Formula & System & Functional & Remark & Result \\
\hline
monoclinic HfO2 & hydrogen interstitial, q = +1, defect density 1×10²⁰ cm⁻³, without phonon-carrier scattering & PBEsol (partly with r2SCAN force constants) + T-matrix and Boltzmann transport & the same calculation in r2SCAN missed its lab check on dopants that give free carriers; the defect's scattering is probably a little low; the host's anharmonic force constants fit less well than usual & avg. phonon-defect relaxation rate 1/τ_def (f = 1.5 THz) 0.44 ns⁻¹; avg. phonon-defect relaxation rate 1/τ_def (f = 2 THz) 1.6 ns⁻¹; avg. phonon-defect relaxation rate 1/τ_def (f = 3 THz) 9.5 ns⁻¹; avg. phonon-defect relaxation rate 1/τ_def (f = 4 THz) 23 ns⁻¹; avg. phonon-defect relaxation rate 1/τ_def (f = 6 THz) 41 ns⁻¹; avg. phonon-defect relaxation rate 1/τ_def (f = 8 THz) 54 ns⁻¹ \\
dication [Sn(C2H8NO)(OH)(H2O)3]²⁺ in water & roughly square pyramidal, singlet, ligand bound by 1 alcohol OH, protonated at amine N and coordinated alcohol O; ligand, in any protonation state: ethanolamine & B3LYP-D4/C-PCM with no outer waters & - & bond length r(O-H) at the H bearing the most positive charge 0.972 Å; zero-point energy 519.2 kJ/mol; coordination number of tin 5 \\
rutile-type TiO2 with 1 Sn substituted for Ti per 8 formula units & (001) film at -2% biaxial strain, space group Immm, the ideal rutile cell's axes a ≤ b & PBEsol on r2SCAN+rVV10 geometries & not checked against measurements; functionals give different space groups & average titanium Born charge along a 6.34 e; site-averaged b-axis Born effective charge of titanium 6.34 e; mean Born effective charge Z*cc of Ti 7.36 e; average tin Born charge along a 4.78 e; site-averaged b-axis Born effective charge of tin 4.78 e; mean Born effective charge Z*cc of Sn 5.24 e \\
S at the Σ5(001) twist GB in fcc Rh & substitutional at Rh site, 1.38 solute atoms/nm² & LAK + Landauer transport & the same calculation in r2SCAN missed its lab check on pure metals' clean boundaries; may not be converged & excess specific resistance relative to the clean boundary 0.069 fΩ m²; ASR (area-specific resistance) 0.444 fΩ m²; mean electron reflectivity 51.6 %; specific Landauer conductance (per unit area) 1.162 ×10¹⁵ S/m² \\
gaseous Co(CO)2(NO)(N2) & name: dicarbonyl(dinitrogen)(nitrosyl)cobalt & ωB97X-D3(BJ) & - & θ(N–Co–N) 115 degrees \\
β-SiC & complex formed by an oxygen-on-carbon substitution and an oxygen-on-carbon substitution, ground-state structure at each charge state q & HSE & not checked against measurements & trace of the relaxation volume tensor for q = +2, EF at the VBM 1.1 Å³; relaxation volume for q = +2, EF at the CBM 0.3 Å³; (dE_f/dε_∥)_min over orientations, (001) biaxial strain, tension positive, q = +2, EF = E_VBM -80 meV/%; upper bound over defect orientations of the formation energy change per unit tensile biaxial strain in the (001) plane, charge +2, Fermi level at VBM 97 meV/%; strain sensitivity of the defect formation energy under [110] uniaxial tensile stress, signed minimum over orientations (q = +2, Fermi level at VBM) -187 meV/%; upper limit over orientations of the formation energy vs. tensile strain slope, uniaxial stress along [110], charge +2, Fermi energy at the valence band edge 102 meV/% \\
bare Cu(110) following bromine adsorption, 16.7 × 10¹⁴ cm⁻² Br added & A = 0.72 nm² per surface cell & r2SCAN+rVV10 & a rebuilt layer, which a real surface needn't reach & avg. Bader partial charge, added Br on 3 Cu -0.44 e; mean Br-Cu bond length for added Br bonded to 3 Cu 2.521 Å \\
CH3CH(CH3)NC(CH3)N adsorbed on Al/Ni-terminated NiAl(110) & - & rev-vdW-DF2 & - & nearest surface Al distance from adsorbate N 1.87 Å; nearest surface Ni distance from adsorbate N 1.99 Å; longest intra-adsorbate C-C bond length 1.53 Å; d_max(C-N) within the adsorbate 1.47 Å \\